Computed values

| formula | case | functional | WBI(Hf–F) | Hf–OH Wiberg bond index (min) | max. WBI(Hf–OH) | smallest Hf–O(water) Wiberg bond index (WBI) | maximum hafnium–water bond order (Wiberg) |
|---|---|---|---|---|---|---|---|
| uncharged aqueous species [HfF(OH)<sub>3</sub>(H<sub>2</sub>O)<sub>2</sub>] | distorted octahedral singlet complex | ωB97M-V/SMD//B3LYP-D4 with no outer waters | 0.61 | 0.79 | 0.85 | 0.28 | 0.29 |